{"formula": "P1 Sn3 Zr5", "sg": "P63/mcm", "case": "(10-11) surface plane, terminated by half a layer of Zr2P over ZrSn", "xc": "r2SCAN meta-GGA", "surface energy [J/m2]": 1.6}
{"formula": "Ba1 Mn1 O7 P2", "sg": "P-1", "case": "(0 1 0) surface plane, terminated by 2 O over Mn", "xc": "r²SCAN+U", "surface energy [J/m2]": 0.3}
{"formula": "Ge1 Sc2 Te4", "sg": "C2/m", "case": "(4 0 -1) surface plane, terminated by half a layer of Ge over Te", "xc": "r²SCAN+rVV10", "surface energy [J/m2]": 0.4}
{"formula": "delafossite YCuO2", "sg": "R-3m", "case": "(01-15) surface, ending in half a plane of Cu over YO2", "xc": "r2SCAN meta-GGA", "surface energy [J/m2]": 1.2}
{"formula": "La3 Pd4 Zn4", "sg": "Immm", "case": "(1 0 0) surface plane, terminated by La3 Pd4 Zn4 over La3 Pd4 Zn4", "xc": "r2SCAN meta-GGA", "surface energy [J/m2]": 1.2}
{"formula": "Ba2MnB6O12", "sg": "R-3", "case": "(10-11) surface, ending in O over O", "xc": "r²SCAN+U", "surface energy [J/m2]": 0.6}
{"formula": "I3 La3 Pb1", "sg": "I4132", "case": "(1 1 0) surface plane, terminated by half a layer of La2I4 over I3 La3 Pb1", "xc": "r²SCAN+rVV10", "surface energy [J/m2]": 0.5}
{"formula": "Cd1 Ge2 Nd2", "sg": "P4/mbm", "case": "(1 0 0) surface plane, terminated by half a layer of Cd over Ge", "xc": "r2SCAN meta-GGA", "surface energy [J/m2]": 1.1}
{"formula": "Fe1 In1 La3 S7", "sg": "P63", "case": "(10-10) surface plane, terminated by S over S and La", "xc": "r2SCAN meta-GGA", "surface energy [J/m2]": 0.7}
{"formula": "Ba1 Li4", "sg": "P63/mmc", "case": "(10-10) surface plane, terminated by 2 Ba over 4 Li", "xc": "r2SCAN meta-GGA", "surface energy [J/m2]": 0.5}
{"formula": "La2 P3 Pd4", "sg": "I-4m2", "case": "(1 1 4) surface plane, terminated by Pd over P", "xc": "r2SCAN meta-GGA", "surface energy [J/m2]": 1.1}
{"formula": "Ca4 Mg1 S5", "sg": "Immm", "case": "(1 0 5) surface plane, terminated by Ca4 Mg1 S5 over Ca4 Mg1 S5", "xc": "r2SCAN meta-GGA", "surface energy [J/m2]": 0.5}
{"formula": "elpasolite Rb2KFeF6", "case": "(1 0 0) surface plane, terminated by half a layer of Rb over F", "xc": "r²SCAN+U", "surface energy [J/m2]": 0.4}
{"formula": "Ca2 O3 Sr1", "sg": "P-3m1", "case": "(10-12) surface plane, terminated by Ca2 O3 Sr1 over Ca2 O3 Sr1", "xc": "r2SCAN meta-GGA", "surface energy [J/m2]": 0.7}
{"formula": "Ge2 Ho1 Pd2", "sg": "I4/mmm", "case": "(1 0 3) surface plane, terminated by Pd over Ge", "xc": "r2SCAN meta-GGA", "surface energy [J/m2]": 1.0}
{"formula": "Pd3 S4 Y1", "sg": "Pm-3n", "case": "(1 1 0) surface plane, terminated by half a layer of PdS2 over Pd", "xc": "r2SCAN meta-GGA", "surface energy [J/m2]": 0.9}